Computed values

At the PET-OMat-S (machine-learned potential) level, Hf4NbCrN6 [Amm2] shows a Voigt–Reuss–Hill shear modulus of 117.5 GPa, a Young's modulus E in the Hill approximation of 299.4 GPa, a Poisson's ratio (Hill) of 0.274, a longitudinal sound speed in the polycrystalline material of 5.706 km/s, a transverse elastic wave velocity in the polycrystal of 3.185 km/s and a Debye characteristic temperature from elastic data of 471.0 K.

According to PET-OMAD-S (machine-learned potential), tetragonal MgGeTe2 [P4/mmm, No. 123] has a Voigt–Reuss–Hill shear modulus of 32.66 GPa, a Young's modulus E in the Hill approximation of 80.99 GPa, a c11 of 92.02 GPa, a c12 of 49.41 GPa, a c13 of 14.36 GPa and a c33 of 126.5 GPa.

At the PET-OMat-S (machine-learned potential) level, tetragonal InTlPt4Hf4Sb2 [I-4, No. 82] shows a Voigt–Reuss–Hill shear modulus of 61.22 GPa, a Young's modulus E in the Hill approximation of 158.7 GPa, a c11 of 199.9 GPa, a c12 of 95.82 GPa, a c13 of 95.08 GPa and a c33 of 197.3 GPa.

At the r2SCAN+rVV10 level, RhTeBr [P3m1] shows a Voigt–Reuss–Hill shear modulus of 16.45 GPa, a Young's modulus E in the Hill approximation of 42.41 GPa, a c11 of 101.3 GPa, a c12 of 35.29 GPa and a c13 of 17.13 GPa.

At the HSE06 hybrid DFT level, Ti6Ga2Se [Fm-3m] shows a Voigt–Reuss–Hill shear modulus of 50.53 GPa, a Young's modulus E in the Hill approximation of 132.3 GPa, a c11 of 181.4 GPa, a c12 of 82.79 GPa, a c44 of 51.37 GPa and a Poisson's ratio (Hill) of 0.309.

At the rev-vdW-DF2 level, PbCdSe2 [Pmmn] shows a Voigt–Reuss–Hill shear modulus of 12.12 GPa, a Young's modulus E in the Hill approximation of 31.52 GPa and a Poisson's ratio (Hill) of 0.300.

According to MACE-MPA-0 (machine-learned potential), monoclinic Co3Pd2Si5 (cobalt palladium silicide) [C2/m, No. 12] has a Voigt–Reuss–Hill shear modulus of 51.83 GPa, a Young's modulus E in the Hill approximation of 140.2 GPa, a Poisson's ratio (Hill) of 0.353, a longitudinal sound speed in the polycrystalline material of 5.727 km/s, a transverse elastic wave velocity in the polycrystal of 2.733 km/s and a Debye characteristic temperature from elastic data of 392.4 K.

At the MACE-MPA-0 (machine-learned potential) level, rhombohedral intermetallic MgLuPd4In2 [R-3m, No. 166] shows a Voigt–Reuss–Hill shear modulus of 24.75 GPa, a Young's modulus E in the Hill approximation of 68.60 GPa, a c11 of 157.3 GPa, a c12 of 81.77 GPa, a c13 of 61.83 GPa and a c33 of 177.9 GPa.

At the DFT (PBEsol) level, tetragonal SnBa2GeO6 [P4/mmm, No. 123] shows a Voigt–Reuss–Hill shear modulus of 105.2 GPa, a Young's modulus E in the Hill approximation of 257.2 GPa, a c11 of 280.1 GPa, a c12 of 93.39 GPa and a c13 of 92.29 GPa.

At the DFT (PBEsol) level, tetragonal Ba4CuAuSb2 (barium copper gold antimonide) [P4/mmm, No. 123] shows a Voigt–Reuss–Hill shear modulus of 18.16 GPa, a Young's modulus E in the Hill approximation of 46.41 GPa, a c11 of 58.04 GPa, a c12 of 25.81 GPa and a c13 of 20.72 GPa.

At the PET-OMAD-S (machine-learned potential) level, cubic Ga4As3P [P-43m, No. 215] shows a Voigt–Reuss–Hill shear modulus of 38.66 GPa, a Young's modulus E in the Hill approximation of 97.26 GPa, a c11 of 101.2 GPa, a c12 of 49.79 GPa, a c44 of 50.83 GPa and a Poisson's ratio (Hill) of 0.258.

According to PET-OMat-S (machine-learned potential), Co3Mo2Si Laves phase (lattice parameters set to Mn2Co3Si values) has a Voigt–Reuss–Hill shear modulus of 141.7 GPa, a Young's modulus E in the Hill approximation of 356.2 GPa, a c11 of 448.7 GPa, a c12 of 138.0 GPa, a c13 of 142.9 GPa and a c33 of 449.7 GPa.

According to SevenNet-l3i5 (machine-learned potential), orthorhombic Ba3BiAs4 (barium bismuth arsenide) [Immm, No. 71] has a Voigt–Reuss–Hill shear modulus of 14.44 GPa, a Young's modulus E in the Hill approximation of 38.08 GPa, a Poisson's ratio (Hill) of 0.318, a longitudinal sound speed in the polycrystalline material of 3.111 km/s, a transverse elastic wave velocity in the polycrystal of 1.607 km/s and a Debye characteristic temperature from elastic data of 165.1 K.

At the DFT (PBEsol) level, Eu3Sn2Se2Te3 [C2/m] shows a Voigt–Reuss–Hill shear modulus of 26.10 GPa, a Young's modulus E in the Hill approximation of 65.39 GPa, a largest local magnetic moment (spin contribution) of 6.841 μ_B, a Poisson's ratio (Hill) of 0.253, a longitudinal sound speed in the polycrystalline material of 3.409 km/s and a transverse elastic wave velocity in the polycrystal of 1.961 km/s.

According to PET-OMat-S (machine-learned potential), tetragonal GaTlIr2Fe2Hf2 [P-4m2, No. 115] has a Voigt–Reuss–Hill shear modulus of 71.80 GPa, a Young's modulus E in the Hill approximation of 189.2 GPa, a c11 of 275.4 GPa, a c12 of 102.5 GPa, a c13 of 142.5 GPa and a c33 of 227.7 GPa.

At the MACE-MPA-0 (machine-learned potential) level, tetragonal RuGe2 (ruthenium germanide) [P4/mmm, No. 123] shows a Voigt–Reuss–Hill shear modulus of 48.62 GPa, a Young's modulus E in the Hill approximation of 131.3 GPa, a c11 of 231.3 GPa, a c12 of 89.70 GPa, a c13 of 95.37 GPa and a c33 of 309.7 GPa.